Calculated properties

Calculations on BaLa₇Y₇HfO₂₄ (P1) with r²SCAN yield a high-frequency relative permittivity of 4.25, a frequency of the softest optical mode at the Brillouin-zone center of 55 cm⁻¹, a highest zone-centre vibrational frequency including the LO shift of 656 cm⁻¹ and an average frequency ω_avg of the polar lattice vibrations of 96 cm⁻¹.
With r2SCANh, we obtain for ZnI₂Cl (C2) a high-frequency relative permittivity of 3.73, a frequency of the softest optical mode at the Brillouin-zone center of 26 cm⁻¹ and a highest zone-centre vibrational frequency including the LO shift of 293 cm⁻¹.
Calculations on GaO(OH) (R3m) with r²SCAN yield a high-frequency relative permittivity of 3.28, a frequency of the softest optical mode at the Brillouin-zone center of 295 cm⁻¹, a highest zone-centre vibrational frequency including the LO shift of 3015 cm⁻¹ and an average frequency ω_avg of the polar lattice vibrations of 365 cm⁻¹.
With r²SCAN, we obtain for NaSr₄Al₂B₈O₁₈Cl₃ (P4₂nm) a high-frequency relative permittivity of 2.71, a frequency of the softest optical mode at the Brillouin-zone center of -22 cm⁻¹ and a highest zone-centre vibrational frequency including the LO shift of 1477 cm⁻¹.
With r²SCAN, we obtain for Na₄Ca(CN₂)₃ (Im-3m) a high-frequency relative permittivity of 3.02, a minimum optical vibrational frequency of 109 cm⁻¹, a highest zone-centre vibrational frequency including the LO shift of 2133 cm⁻¹ and a polar coupling factor 1/ε(∞) − 1/ε(0) of 0.210.
With r2SCANh, we obtain for In₂Ti₂O₇ (Fd-3m) a high-frequency relative permittivity of 5.57, a frequency of the softest optical mode at the Brillouin-zone center of -79 cm⁻¹ and a highest zone-centre vibrational frequency including the LO shift of 827 cm⁻¹.
With HSE06, on the structure from r2SCAN, we obtain for Na₂CuTiO₄ (P-1) a high-frequency relative permittivity of 3.93.
With r2SCAN0, we obtain for K₂Hf₃O₆(O₂) (P2₁/m) a high-frequency relative permittivity of 3.05, a frequency of the softest optical mode at the Brillouin-zone center of 69 cm⁻¹ and a highest zone-centre vibrational frequency including the LO shift of 987 cm⁻¹.
Calculations on TeS2 (R-3m) with HSE06+D3 yield a high-frequency relative permittivity of 14.42, a frequency of the softest optical mode at the Brillouin-zone center of -68 cm⁻¹ and a highest zone-centre vibrational frequency including the LO shift of 319 cm⁻¹.
With r²SCAN, we obtain for Lu4B6O15 (R3) a high-frequency relative permittivity of 2.66, a frequency of the softest optical mode at the Brillouin-zone center of 58 cm⁻¹ and a highest zone-centre vibrational frequency including the LO shift of 1415 cm⁻¹.
With PBEsol+U, on the structure from r2SCAN+U, we obtain for FeTi₂NbO₈ (C2/m) a high-frequency relative permittivity of 7.77.
Calculations on Sc₂(CH₂O₂N)(OCN)(OH)₃F (P1) with HSE yield a high-frequency relative permittivity of 2.53, a frequency of the softest optical mode at the Brillouin-zone center of 61 cm⁻¹ and a highest zone-centre vibrational frequency including the LO shift of 3824 cm⁻¹.